r2SCAN meta-GGA gives Ca2PdZn3Ga4 [No. 115] a real dielectric function ε1(633 nm) of -17 and an ε″(633 nm) of 14.

r2SCAN meta-GGA predicts that Sr2Au4AlSn3 [P-4m2] has a real dielectric function ε1(633 nm) of -2.3 and an ε″(633 nm) of 18.

r2SCAN meta-GGA gives YMg4Au [No. 189] a real dielectric function ε1(633 nm) of -9.9 and an ε″(633 nm) of 18.

r2SCAN meta-GGA predicts that La4NSeS2 [No. 10] has a real dielectric function ε1(633 nm) of -1.0 and an ε″(633 nm) of 2.0.

r2SCAN meta-GGA gives SrLaAg4 [Immm] a real dielectric function ε1(633 nm) of -9.4 and an ε″(633 nm) of 10.

r2SCAN meta-GGA gives Y2Rh2Au [No. 127] a real dielectric function ε1(633 nm) of -0.92 and an ε″(633 nm) of 27.

r2SCAN meta-GGA predicts that Mg2AgGa5 [No. 139] has a real dielectric function ε1(633 nm) of -38 and an ε″(633 nm) of 21.

r2SCAN meta-GGA predicts that La2RuOsP2O2 [P-4m2] has a real dielectric function ε1(633 nm) of 12 and an ε″(633 nm) of 18.

r2SCAN meta-GGA predicts that MnFeAl [I4mm] has a real dielectric function ε1(633 nm) of -2.1 and an ε″(633 nm) of 17.

r2SCAN meta-GGA gives Zr3Ag [Pm-3n] a real dielectric function ε1(633 nm) of -13 and an ε″(633 nm) of 23.

r2SCAN+rVV10 gives Cs6PdSb2 [No. 166] a real dielectric function ε1(633 nm) of 6.3 and an ε″(633 nm) of 3.9.

r2SCAN meta-GGA gives ordered Hf0.5Zr0.375Ti0.125 [No. 25] a real dielectric function ε1(633 nm) of -0.95 and an ε″(633 nm) of 29.

r2SCAN meta-GGA predicts that BaNiZnGa2 [No. 123] has a real dielectric function ε1(633 nm) of 4.0 and an ε″(633 nm) of 30.

r2SCAN meta-GGA predicts that HfRe2 [P63/mmc] has a real dielectric function ε1(633 nm) of -1.6 and an ε″(633 nm) of 39.

r2SCAN meta-GGA predicts that La3ZrIn12 [No. 123] has a real dielectric function ε1(633 nm) of -14 and an ε″(633 nm) of 25.

r2SCAN+rVV10 predicts that Ba4La3YTe8 [No. 166] has a real dielectric function ε1(633 nm) of 2.4 and an ε″(633 nm) of 1.5.

r2SCAN meta-GGA predicts that Hf3TiIn2C2 [No. 156] has a real dielectric function ε1(633 nm) of 4.4 and an ε″(633 nm) of 17.

r2SCAN meta-GGA gives La3Pt2In3 [No. 189] a real dielectric function ε1(633 nm) of -7.3 and an ε″(633 nm) of 14.

r2SCAN meta-GGA predicts that Ca3Mg4 [I4/mmm] has a real dielectric function ε1(633 nm) of -16 and an ε″(633 nm) of 12.

r2SCAN meta-GGA gives Ni2Te3 [R-3c] a real dielectric function ε1(633 nm) of -12 and an ε″(633 nm) of 20.

r2SCAN meta-GGA gives HfZrP [No. 62] a real dielectric function ε1(633 nm) of 2.8 and an ε″(633 nm) of 21.

r2SCAN meta-GGA gives Li2BaZn2Si2 [R-3m] a real dielectric function ε1(633 nm) of 6.7 and an ε″(633 nm) of 8.4.

r2SCAN meta-GGA predicts that WNi4Ru [No. 65] has a real dielectric function ε1(633 nm) of -9.5 and an ε″(633 nm) of 32.

r2SCAN meta-GGA gives LaPd2SnSb [No. 129] a real dielectric function ε1(633 nm) of -0.25 and an ε″(633 nm) of 15.